* Heusler Co2GaMn [Fm-3m, cubic], +0.8% [110] uniaxial strain: PBEsol average volume per atom 11.2 Å³/atom
* intermetallic Mg6AuAg [I4/mmm, tetragonal]: PBEsol (remark: without LO-TO splitting) highest phonon wavenumber at q = 0 (without LO–TO splitting) 257 cm⁻¹